DFT results

HfO2-on-SiO2 dielectric stack on the (001) surface of silicon, O atom (bonded to 1 Si at 1.57 Å and 1 Hf at 1.99 Å with an angle of 127°; 2.5 Å from the defect's centre; 0.3 Å into the amorphous HfO2 from the SiO2/HfO2 interface nearest the channel's upper face) at an O vacancy (charge 0; 2.7 Å into the amorphous HfO2 from the SiO2/HfO2 interface nearest the channel's upper face) in a stack by PBEsol ΔSCF on HSE06 geometries (remark: atoms' shifts narrowly missed their lab check; one small model of the interface; a final state kept from drawing electrons into an empty level) → core-level O 1s binding-energy shift (relative to the same atom without the defect) 0.07 eV, initial-state part of the O 1s shift (relative to the same atom without the defect) 0.24 eV, final-state (screening) part of the O 1s shift (relative to the same atom without the defect) -0.17 eV
a-InZnO (In:Zn = 1:2), O atom (neighbours Zn at 1.94 Å (which has 5 O), In at 2.10 Å (6 O), In at 2.14 Å (6 O), In at 2.28 Å (5 O)), defect-free, quenched sample 5 by LAK ΔSCF on r2SCAN geometries (remark: not checked against measurements; a learned potential made the glass) → core-level O 1s binding-energy shift (relative to its element's mean in the defect-free film) -0.22 eV
bare Pt(111), O atom (in OH; bonded to H, and to Pt of the surface; accepting an H bond from O) of reacted H2O2 (split into 2 × OH (on Pt)), coverage 0.94 per nm² by RPBE ΔSCF on r2SCAN+rVV10 geometries (remark: not checked against measurements; other products may be lower) → core-level O 1s binding-energy shift (relative to O bonded to H and O in gaseous H2O2, after adding the adsorbate-free surface's work function) -5.35 eV
amorphous SiO2 layer between (110)-oriented tungsten electrodes with an additional 1.8 oxygen atoms per square nanometre, O atom (bonded to 1 Si at 1.64 Å and 2 W at 2.07 to 2.20 Å; 2.5 Å from the defect's centre; 1.6 Å into the amorphous SiO2 from the electrode's outer plane) at a W vacancy (in the electrode's outer plane) in a stack by r2SCAN ΔSCF (remark: atoms' shifts narrowly missed their lab check; one small model of the interface; the stack has a lower, rebuilt form) → core-level O 1s binding-energy shift (relative to the same atom without the defect) -0.42 eV